Simulation summary

monoclinic ordered FeSb$_{1.5}$As$_{0.5}$ [Pm, #6] was studied in DFT-r2SCAN, where its volume scaling exponent of the magnetic moment equals 2.78 and its modulus of hydrostatic compression equals 70.9 GPa.
Within DFT-HSE06, trigonal Ba3 Fe2 Ga1 O9 [P$\bar{3}$m1, #164] is found to have a calculated single-spin-channel band gap of 2.57 eV.
Within DFT-r2SCAN, orthorhombic Ca6 Ge1 Zn5 [Cmmm, #65] is found to have an unscreened intraband plasma energy of 4.20 eV, a lowest principal unscreened plasma frequency of 3.73 eV, a lowest plasmon energy ħω_pl of 11.94 eV, a localized surface plasmon resonance quality factor −ε$_1$/ε$_2$ at 633 nm of 0.68, a total solar absorptance of an opaque surface of 33 % and a VLT (10 nm film) of 39 %.
Within r2SCAN+U, monoclinic F4 Mn1 Zn1 [Cc, #9] is found to have a maximum sphere-projected spin moment of 4.24 μB, an average spin splitting in the highest 1 eV of occupied states of 0.072 eV, an average spin splitting within 1 eV above the conduction band minimum of 0.015 eV and an energy difference E$_{non}$-AM − E$_{AM}$ between the most stable non-altermagnetic and altermagnetic orders of -0.1 meV per magnetic atom.
Within DFT-r2SCAN, tetragonal Cu1 O6 Sc1 Te1 [P4$_2$nm, #102] is found to have a m* of holes parallel to the (001) plane of 1.8 m0 and a hole eff. mass (c direction) of 2.1 m0.
Within r2SCAN + SOC, orthorhombic NaSi$_2$O$_4$(OH)·H$_2$O [Fdd2, #43] is found to have a valence-band spin splitting Δ$_v$ of 0.00 meV and a spin splitting Δ$_{CB}$ of 0.00 meV.
tetragonal Ni1 Pt9 Rh2 [P4/mmm, #123] was studied in DFT-r2SCAN, where its V$_{zz}$(Ni) equals -4.73 ×10²¹ V/m², its nickel electric field gradient (EFG) asymmetry parameter equals 0.00, its Ni quadrupolar coupling magnitude equals 18.5 MHz, its highest ν$_{NQR}$(Ni) equals 9.26 MHz, its V$_{zz}$(Rh) equals -0.68 ×10²¹ V/m² and its rhodium electric field gradient (EFG) asymmetry parameter equals 0.00.
cubic Fe2 Mo1 [Fd$\bar{3}$m, #227] was studied in DFT-r2SCAN, where its site-projected magnetic moment of Mo equals 0.16 μB and its site-projected magnetic moment of Fe equals 2.67 μB.
orthorhombic Ba2 Ga1 Se5 Sn1 [Cmc2$_1$, #36] was studied in r2SCAN+rVV10, where its normalized first moment of the occupied Sn 5s projected density of states about E$_F$ equals -6.52 eV, its Sn 5p orbital occupancy per atom equals 1.9, its Se 4p orbital occupancy per atom equals 4.9 and its normalized first moment of the occupied Se 4p projected density of states about E$_F$ equals -2.60 eV.
Within DFT-r2SCAN, monoclinic Pd8 Se2 Te1 [C2/m, #12] is found to have a mean Bader atomic volume of palladium of 16.3 Å³, a mean Bader atomic volume of tellurium of 18.8 Å³ and a mean Bader atomic volume of selenium of 16.2 Å³.
Within DFT-r2SCAN, CaAuZn2 [Cmcm] is found to have an absorptive part of the interband relative permittivity at 0.5 eV of 134, an absorptive part of the interband relative permittivity at 0.75 eV of 65, an absorptive part of the interband relative permittivity at 1 eV of 50, an absorptive part of the interband relative permittivity at 1.25 eV of 36, an absorptive part of the interband relative permittivity at 1.5 eV of 23 and an absorptive part of the interband relative permittivity at 2 eV of 13.
Within DFT-r2SCAN, rhombohedral I1 O6 Sr2 Tl1 [R3, #146] is found to have an O 2p orbital occupancy per atom of 5.1 and an occupied O 2p band center relative to the valence band maximum of -2.28 eV.
Within r2SCAN+U, tetragonal Cu1 F6 Fe1 Ni1 [P4$_2$nm, #102] is found to have a spin splitting between the valence band edges of 1.22 eV and an E$_{CBM}$(opposite spin) − E$_{CBM}$ of 2.52 eV.
tetragonal Au2 Ca1 Ga1 In1 [P4/nmm, #129] was studied in DFT-r2SCAN, where its absorptive part of the interband relative permittivity at 0.5 eV equals 97, its absorptive part of the interband relative permittivity at 0.75 eV equals 65, its absorptive part of the interband relative permittivity at 1 eV equals 37, its absorptive part of the interband relative permittivity at 1.25 eV equals 26, its absorptive part of the interband relative permittivity at 1.5 eV equals 22 and its absorptive part of the interband relative permittivity at 2 eV equals 14.
Within DFT-r2SCAN, monoclinic Ac5 O12 Ru2 [C2/m, #12] is found to have a T$_{MF}$ of 338 K, a paramagnetic Curie temperature θ$_p$ of 122 K, a magnon band width of 121 meV and a maximum magnon velocity of 19 km s⁻¹.
Within r2SCAN+rVV10, orthorhombic Br6 Cs2 Hg1 Ta1 [Pmmn, #59] is found to have a mean atoms-in-molecules (AIM) charge on Cs of 0.87 e, a mean atoms-in-molecules (AIM) charge on Hg of 0.00 e, a mean atoms-in-molecules (AIM) charge on Ta of 2.06 e and a mean atoms-in-molecules (AIM) charge on Br of -0.63 e.